{"formula": "Al2Ni3U", "sg": "P6/mmm", "xc": "r2SCAN meta-GGA", "largest atomic magnetic moment [μB]": 2.33, "saturation magnetisation μ_0M_s [T]": 0.00, "abs((N_↑ − N_↓)/(N_↑ + N_↓)) at E_F [%]": 0.0, "min(E_non-FM) − E_FM [meV per magnetic atom]": -20}
{"formula": "MnGaAlTe4", "sg": "I-4", "xc": "r2SCAN meta-GGA", "largest atomic magnetic moment [μB]": 4.36, "saturation magnetisation μ_0M_s [T]": 0.00, "min(E_non-FM) − E_FM [meV per magnetic atom]": -10}